Calculated properties

alpha-Al2O3 in R-3c, La on Al's site next to Y on Al's site, charge +1, spin 1/2, about C1 symmetry, nucleus: O with 3 Al at 1.87 to 1.97 Å, 1 O at 2.12 Å and 1 Y at 2.51 Å, with the most spin
functional: DD-PBE0 on HSE06 geometries
isotropic ¹⁷O hyperfine constant A$_{iso}$: -68.8 MHz
¹⁷O dipolar hyperfine coupling T (A∥ = a$_{iso}$ + 2T): -81.5 MHz
electric quadrupole interaction constant eQV_zz/h of O-17: -7.85 MHz
Voronoi atomic spin population ρ: 0.494 electrons

HfO2 in Pca21, C on O's site next to La on Hf's site, charge 0, spin 1/2, on the O site with 4 Hf at a mean 2.18 Å, about C1 symmetry, nucleus: O with 4 Hf at 2.13 to 2.40 Å, 2.52 Å from the atom with the most spin
functional: HSE
remark: the electron may be partly the host's own
isotropic ¹⁷O hyperfine constant A$_{iso}$: -22.9 MHz
¹⁷O dipolar hyperfine coupling T (A∥ = a$_{iso}$ + 2T): -7.75 MHz
electric quadrupole interaction constant eQV_zz/h of O-17: -1.06 MHz
quadrupole asymmetry parameter: 0.69
Voronoi atomic spin population ρ: 0.048 electrons
l = 0 projected spin population in the atom's PAW sphere: 0.003 electrons